Computed values

r²SCAN run on monoclinic ordered SrSn0.5Ge0.5 (P2_1/m), (10-1) facet, terminated by 2 Sr, with SnGe beneath finished: E_surf = 0.41 J m-2
r²SCAN with HSE06 band edges run on triclinic ZnGa3ON3 (P1), Mn replacing Zn, 1a site at x = 0.49, y = 0.5, z = 0.5, in equilibrium with the competing phases the host would decompose into finished: defect formation energy ΔH_D,q (q = +3, E_F = E_V) = -1.44 eV, defect formation energy ΔH_D,q (q = +2, E_F = E_V) = -1.68 eV, defect formation energy ΔH_D,q (q = 0, E_F = E_V) = 0.36 eV
r²SCAN run on triclinic AgPtF6 (P-1), (10-1) facet, terminated by a half layer of F, with F beneath finished: outward shift δz of outer F atoms with respect to mid-slab = -0.08 Å
r²SCAN run on orthorhombic BaLa2O4 (Pnma), (001) facet, O-terminated, with O and Ba beneath, from the bulk band edges finished: ionization potential (IP) = 4.78 eV
r²SCAN+rVV10 run on monoclinic Ta4Ni3S16 (C2/m), neutral vacant S site, Wyckoff position 4i (0.43, 0, 0.31), S-rich limit (remark: Another defect let the crystal relax to a form that is 6 meV per atom lower, so the crystal may be unstable, though in a metal so small a gain may come from the sampling of k-points) finished: formation energy before relaxation = 1.16 eV
r²SCAN+U+rVV10 run on monoclinic C4H8K2N4NiO10 (P2_1/c), (11-1) facet, terminated by K (out of KHO), with O (out of CHON), a half layer of C2O2, H2O2, ON, KHO, C, CHN (out of CHON), HO (out of KHO) and HO beneath finished: E_surf = 0.37 J m-2
r²SCAN run on triclinic Mo3S4 (P-1), (010) facet, S-terminated, with S, S, 2 Mo and 2 Mo beneath and, on the other side, S-terminated, with 2 Mo and S beneath finished: average surface formation energy = 1.05 J m-2, mean surface stress (f_xx + f_yy)/2 (tension positive) = 0.9 N/m
r²SCAN run on orthorhombic strontium zincate (SrZnO2) (Pnma), (102) facet, SrO-terminated, with Sr beneath finished: E_surf = 1.17 J m-2